First-principles data

polar orthorhombic HfO₂ (space group Pca2_1) with 12.5% of the cations replaced by Gd and 12.5% by Ta, cell and ions relaxed to zero stress, single Hf₂₄Gd₄Ta₄O₆₄ SQS cell, single-domain state, 1 along the long axis, 3 along P measured from the fluorite phase by GGA-PBEsol (remark: not checked against measurements) => C11 348 GPa, C22 376 GPa, C33 355 GPa, C23 126 GPa, C13 108 GPa, C12 141 GPa
(0001)-oriented β-Si₃N₄ surface functionalized with chlorine at 6.0 atoms/nm² and NH at 6.0 groups/nm², reaction Cl* + aniline → NHPh* + HCl, at a gas pressure of 10 Pa, in a 1.50 nm² simulation cell by transition-state theory on optB88-vdW//r²SCAN+rVV10 (remark: r2SCAN+rVV10 missed its lab check on sticking probabilities) => log10 of the net rate per site in s⁻¹ at 150 °C, ignoring competing reactions -16.9, log10 of the net rate per site in s⁻¹ at 250 °C, ignoring competing reactions -14.0, log10 of the net rate per site in s⁻¹ at 350 °C, ignoring competing reactions -12.0, log10 of the net rate per site in s⁻¹ at 450 °C, ignoring competing reactions -10.5